First-principles data

Formula  Theory  Remark  Result
a-HfSiO₄/Rh₃Nb interface  DFT (r2SCAN)  a learned potential made the glass; this method failed a lab check: effective work function on HfO₂  effective work function (EWF) 4.525 eV
Al(001) on TiN(110) (rock salt structure)  r²SCAN+rVV10  this method failed its lab check  ideal work of separation 2.90 J/m²; effective work of adhesion min(W_sep, 2γ_metal) 2.39 J/m²; contact angle (CA) 0 degrees
a-SiO₂/Os₃V interface  DFT (r2SCAN)  a learned potential made the glass  effective work function (EWF) 4.389 eV; vacuum work function of the electrode cleaved from the insulator 4.413 eV
hexagonal Hf₂S (0001) on an orthorhombic SrZrO₃ (001) substrate  r²SCAN+rVV10  this method failed a lab check: work of separation  ideal work of separation 2.49 J/m²
Sc (0001)–NiGe (011) interface  r²SCAN+rVV10  -  interlayer distance at the interface 1.28 Å
Fddd TiSi2(111) on Cmc21 BaZnF4(110)  r²SCAN+rVV10  -  shortest distance across the interface 1.69 Å; interfacial dipole energy -0.16 eV
monoclinic MgV₂O₆ (001) on a trigonal Te (101̄0) substrate  r²SCAN+rVV10  -  ideal work of separation 0.27 J/m²; shortest distance across the interface 3.19 Å; interfacial dipole energy 0.08 eV
InGaAs (18.75% In)/GaAs₀.₃₇₅P₀.₃₁₂₅Sb₀.₃₁₂₅ heterojunction on GaAs(110)  HSE06 + spin-orbit coupling  -  ΔE_c (GaAs₀.₃₇₅P₀.₃₁₂₅Sb₀.₃₁₂₅ relative to In₀.₁₈₇₅Ga₀.₈₁₂₅As) 0.397 eV; ΔE_v (In₀.₁₈₇₅Ga₀.₈₁₂₅As relative to GaAs₀.₃₇₅P₀.₃₁₂₅Sb₀.₃₁₂₅) -0.214 eV; calculated band gap E_g of In₀.₁₈₇₅Ga₀.₈₁₂₅As 1.057 eV; calculated band gap E_g of GaAs₀.₃₇₅P₀.₃₁₂₅Sb₀.₃₁₂₅ 1.240 eV